With r2SCAN+rVV10, we obtain for Sr4SbAsBr2 [#10] a formation enthalpy of -1.76 eV/atom.
With r2SCAN+U, we obtain for V3OF5 [#12] a formation enthalpy of -2.92 eV/atom.
With r2SCAN, we obtain for NaZn(BH4)3 [#14] a formation enthalpy of -0.18 eV/atom.
Calculations on BaScZn10 [#47] with r2SCAN yield a formation enthalpy of -0.20 eV/atom.
Calculations on Cu2InF6 [#2] with r2SCAN+U yield a formation enthalpy of -2.10 eV/atom.
Calculations on Ho4RhCd [#216] with r2SCAN yield a formation enthalpy of -0.55 eV/atom.
With r2SCAN, we obtain for Ni2PtSn [P4/mmm] a formation enthalpy of -0.26 eV/atom.
With r2SCAN, we obtain for TlSrF5 [#15] a formation enthalpy of -3.00 eV/atom.